Simulation summary

hydroxylated α-cristobalite SiO2(101) with 4.9 single silanols per nm², etch step (*O)3Si(OH) + HCl(g) → (*O)2SiCl(OH) + *OH (HCl breaking the Si-O back bond), 1.63 nm^2 surface supercell
functional: transition-state theory on ωB97M-V//r2SCAN+rVV10
remark: r2SCAN+rVV10 missed its lab check on barriers
log10(rate/s⁻¹) per free site, from the gas at 1 Torr and 25 °C: -16.6
log10(rate/s⁻¹) per free site, from the gas at 1 Torr and 250 °C: -8.7
log10(rate/s⁻¹) per free site, from the gas at 1 Torr and 600 °C: -4.5
log10 k (k in s⁻¹) at 25 °C, starting from the adsorbed state: -11.3
log10 k (k in s⁻¹) at 250 °C, starting from the adsorbed state: -1.3
log10 k (k in s⁻¹) at 600 °C, starting from the adsorbed state: 4.0

one hafnium atom on a suspended hexagonal BN single layer with a four-atom nanopore centred on a missing N site, its three neighbours also missing
functional: RPBE on r2SCAN+rVV10 geometries
remark: the same calculation in r2SCAN+rVV10 missed its lab check
adsorption energy at the most stable site, relative to the isolated atom (positive = bound): 12.28 eV
lowest-energy-site energy with respect to an adatom on the pristine monolayer: -12.16 eV

Ge-Si bond breaking by HF2⁻(aq) in SiGe modeled as a Ge(SiH3)(OH)2-SiH3 cluster, no further explicit waters, etchant at 1 mol/L, associative path
functional: ωB97M-V/SMD//B3LYP-D4
remark: this method missed its lab check; the change with temperature is unreliable; with so few waters the separated reactants lie too high, so the etchant seems too reactive; ωB97M-V's barriers for Ge and SiGe are far above those from measured etch rates
ΔG‡ at 80 °C (maximum rise in G from the reactants or any prior minimum): 122.6 kJ mol⁻¹
log10 of the Eyring rate constant per bond (s⁻¹) at 80 °C and 1 M etchant: -5.3

a-Si3N4 with 4.3 NH2/nm² and 4.3 NH/nm², reaction C2F3O2* + H* → CF3COOH at a full inhibitor layer of CF3COOH (bound by CF3COOH + NH2* → C2O2F3* + NH3; 3.4 per nm²), simulation cell cross-section 1.16 nm²
functional: transition-state theory on r2SCAN+rVV10
remark: this method missed its lab check on layers' densities and losses; its edge-sharing tetrahedra may be unusually reactive; no saddle was found; one patch of a glass that a learned potential made; the loss may only thin the layer; the slab has a lower form; with estimated vibrations
log₁₀ of the net reaction rate per surface site (s⁻¹) at 150 °C, side reactions ignored: -27.5
log₁₀ of the net reaction rate per surface site (s⁻¹) at 250 °C, side reactions ignored: -18.8
log₁₀ of the net reaction rate per surface site (s⁻¹) at 350 °C, side reactions ignored: -13.0
log₁₀ of the net reaction rate per surface site (s⁻¹) at 450 °C, side reactions ignored: -8.8

hydroxylated (001) face of monoclinic-phase HfO2 bearing 7.6 bridging OH groups per square nanometer, surface O atom (bonded to H and 2 Hf; accepting an H bond from O, donating an H bond to O; 0.2 Å below the adsorbate-free surface's top heavy atom) beside reacted acetic acid (split into C2H3O2 (on Hf) and H (on O)), adsorbed at a surface density of 0.95 × 10¹⁴ per cm²
functional: HSE06 ΔSCF on r2SCAN+rVV10 geometries
remark: its lab check passed, but had no case like this; other products may be lower
O 1s binding energy (referenced to the vacuum level of the adsorbate-free surface, calibrated to one measured line): 536.45 eV
ΔBE(O 1s) vs. the substrate peak: 1.14 eV

monoclinic ZrO2 [P21/c], As on O's site, on the 4e site with 3 Zr + 1 O neighbours at a mean 2.21 Å
functional: HSE06
remark: an unsure finite-size correction; the host's gap may be too narrow; not checked against measurements
trap level Et − Ev (+5/+3): 2.25 eV
trap depth Ec − Et (+5/+3): 3.02 eV

CH3CNCH3(ads) on CoSi2(110) with Co/Si termination
functional: rev-vdW-DF2
remark: this method missed its lab check
formation energy referenced to gas-phase CH4, NH3 and H2: 1.94 eV

SiF3N(CH3)2* dissociation to N(CH3)2* + SiF3* on NiSi2(111)-Si
functional: rev-vdW-DF2
remark: not checked against measurements
reaction energy with each species adsorbed separately: -0.47 eV

second transition state of water attack on the GaAs model cluster Ga(OH)2(H2O)-AsH2 in aqueous solution (Ga–As cleavage pathway), 6 further explicit waters, in pure water, hydrolysis; at this point: Ga-As breaks
functional: ωB97M-V/SMD//B3LYP-D4
Ga-As Wiberg bond order (bond to the leaving group): 0.17
intrinsic atomic orbital (IAO) charge on the Ga center: 1.30 e
IAO charge on the leaving As: 0.17 e

amorphous indium gallium zinc oxide with an atomic ratio of In:Ga:Zn = 2:1:1, O atom (bonded to 2 In and 1 Zn; to 3 In and 1 Zn without the defect; 3.84 Å from the defect) at interstitial H (charge -1; as a hydroxyl; nearest metals Zn at 2.4 Å, Ga at 2.9 Å, In at 2.9 Å, In at 2.9 Å and In at 3.0 Å)
functional: LAK on r2SCAN geometries
remark: such values missed their lab check; a learned potential made the glass; it may ionize in a larger cell; metals trap two of the electrons, and in HSE06 such forms are almost never as stable as charge +1; the sign means little, as η is near 1
nuclear quadrupole coupling constant C_Q of ¹⁷O: -2.84 MHz

magnesium-doped wurtzite ZnO (50% of cation sites), (0001) film, equibiaxial strain -3%, one SQS realization (Zn24Mg24O48), single polarization domain
functional: PBEsol
remark: not checked against measurements
stress-form piezoelectric constant (e33): 1.03 C m⁻²
stress-form piezoelectric constant (e31): -0.75 C m⁻²
stress-form piezoelectric constant (e15): -0.60 C m⁻²
effective piezoelectric stress coefficient e31,f of a clamped film: -1.20 C m⁻²

uncovered (0001) face of ruthenium, surface Ru atom (bonded to 9 Ru, and to 2 C of the adsorbate; 0.2 Å above the adsorbate-free surface's top heavy atom) beside intact adsorbed 1,3-dimethylimidazol-2-ylidene, adsorbed at a surface density of 0.99 × 10¹⁴ per cm²
functional: r2SCAN on r2SCAN+rVV10 geometries
ground-state Bader charge of Ru: 0.05 e
q_Bader(Ru) with the core hole (hole charge included): -0.23 e

the aqueous oxidation of the Ge-Ge bond of GeH2(GeH3)-GeH3 (a cluster model of germanium) by HO2⁻, 3 further explicit waters, etchant at 1 mol/L, one-step oxidation
functional: PBE0-D3(BJ)/SMD//B3LYP-D4
remark: this method missed its lab check; ωB97M-V's barriers for Ge and SiGe are far above those from measured etch rates
ΔG‡ at 25 °C (maximum rise in G from the reactants or any prior minimum): 109.8 kJ mol⁻¹
log10 of the Eyring rate constant per bond (s⁻¹) at 25 °C and 1 M etchant: -6.4

6-cation-layer α-Al2O3(11-20) slab (corundum, R-3c) in vacuum, Miller indices referred to a 4.8 × 4.8 × 13.0 Å cell, 5 H2O adsorbed per 36 Å² surface cell on each side
functional: PBEsol on r2SCAN+rVV10 geometries
remark: not checked against measurements; some molecules are loosely bound and turn easily; sensitive to the arrangement of H
absolute difference in E_vac between the top and bottom surfaces: 0.00 eV

amorphous Ga-Zn-O with Ga:Zn = 2:1, O atom (bonded to 3 Ga; 3.09 Å from the defect) at an O vacancy (charge +2; the missing O was bonded to 3 Ga; nearest metals Ga at 2.0 Å, Ga at 2.2 Å, Ga at 2.4 Å, Zn at 3.1 Å and Ga at 3.1 Å)
functional: LAK on r2SCAN geometries
remark: such values missed their lab check; a learned potential made the glass
nuclear quadrupole coupling constant C_Q of ¹⁷O: 5.76 MHz

a shorted capacitor of polar (Pca21) Hf0.5Zr0.5O2 (111) between Rh(111) electrodes, 6 cation planes thick, ordered alloy, fcc Rh strained to fit the film, abrupt single-domain model, polarization counted from cubic fluorite, at the interface that the polarization points away from
functional: r2SCAN+rVV10
remark: not checked against measurements
number of contacts from film O to electrode Rh, normalized by interface area: 11.0 per nm²
shortest contact distance between film O and electrode Rh atoms: 1.97 Å
average length of interfacial contacts between O atoms of the film and Rh atoms of the electrode: 2.19 Å
number of contacts from film Zr to electrode Rh, normalized by interface area: 17.7 per nm²
shortest contact distance between film Zr and electrode Rh atoms: 2.93 Å
average length of interfacial contacts between Zr atoms of the film and Rh atoms of the electrode: 3.46 Å

Si-N cleavage reaction in the SiN_x wet etch by aqueous HF (model cluster Si(NH2)2(OH)-N(SiH3)2), 3 added explicit waters, c(etchant) = 1 mol/L, associative path instead of the lowest path located
functional: ωB97M-V/C-PCM//B3LYP-D4
remark: this method missed its lab check; ωB97M-V's Si-N barriers are far below those from measured etch rates
ΔG‡ at 25 °C (maximum rise in G from the reactants or any prior minimum): 89.2 kJ mol⁻¹

indium nitride InN [P6_3mc], I3 (T2) stacking fault on (0001)
functional: LDA on r2SCAN geometries
fault-induced potential step ΔV (electron potential energy), crossing towards the cation face: -0.167 eV

Cu3Pt [Pm-3m], coherent twin boundary on (111)
functional: r²SCAN
remark: not checked against measurements
planar fault energy: 19.6 mJ/m²

gas-phase reaction NHI2 → NI2 + H
functional: a collision-limit estimate on ωB97M-V//PBE0-D3(BJ)
remark: not checked against measurements
upper-bound log10 k(p→∞) at 200 °C, with k in s⁻¹: -23.8
upper-bound log10 k(p→∞) at 300 °C, with k in s⁻¹: -16.7
upper-bound log10 k(p→∞) at 400 °C, with k in s⁻¹: -11.8

reactant complex of the gas-phase reaction Hf(CH3O)3Cp + Si(OH)(NH2)3 → Hf(OSi(NH2)3)(CH3O)3 + CpH, singlet; second reactant: a molecular model of a silanol on nitride; surface modeled: silicon nitride
functional: ωB97X-D3(BJ)
Hf-C internuclear distance for the bond broken in going from reactants to products: 2.53 Å
Mayer bond order of the Hf–C bond broken in the reaction: 1.61
H-O internuclear distance for the bond broken in going from reactants to products: 0.99 Å
Mayer bond order of the H–O bond broken in the reaction: 0.85
Hf-O bond distance (bond that forms during the reaction): 3.84 Å
MBO(Hf–O) for the bond formed during the reaction: 0.00

magnesium oxide MgO, C(O), charge +2, spin 1, about C2v symmetry, nucleus: Mg with 5 O at 2.01 to 2.14 Å and 1 C at 2.29 Å, 2.29 Å from the atom with the most spin, mean of 2 alike
functional: DD-PBE0 on HSE06 geometries
remark: this charge is never the stable one
²⁵Mg nuclear quadrupole coupling constant: 1.20 MHz
net unpaired spin inside the atomic Voronoi polyhedron: 0.052 electrons

peroxo species hosting self-trapped holes (charge state +2) in amorphous In-Ga-Zn-O (cation composition 2:3:1), on atoms within a few Å of an O site at the top of the valence band, originally bonded to Ga at 1.89 Å, Zn at 2.12 Å, In at 2.24 Å, In at 2.33 Å, Fermi level at the conduction band minimum, against the perfect film
functional: HSE06 (relaxed in HSE06)
remark: a learned potential made the glass; not checked against measurements, and a related check on crystals missed; one site in one model
charged-state formation energy (q = +2): 4.18 eV

bare TiN(100), reaction [C2H3O2]* + Ru(EtCp)(dmpd) → dmpd* + [C2H3O2]Ru(EtCp)* (Ru(EtCp)(dmpd) = (2,4-dimethylpentadienyl)(ethylcyclopentadienyl)ruthenium) at a full inhibitor layer of acetic acid (bound by AcOH → C2H3O2* + ½ H2; 5.6 per nm²), 1.78 nm² cell, gas at 10 Pa
functional: transition-state theory on r2SCAN+rVV10
remark: not checked against measurements; from a constrained structure, not a true saddle; its electronic state is in doubt; the final products' energy is unknown; with estimated vibrations
log₁₀ of the net reaction rate per surface site (s⁻¹) at 150 °C, side reactions ignored: -61.7
log₁₀ of the net reaction rate per surface site (s⁻¹) at 250 °C, side reactions ignored: -50.2
log₁₀ of the net reaction rate per surface site (s⁻¹) at 350 °C, side reactions ignored: -42.4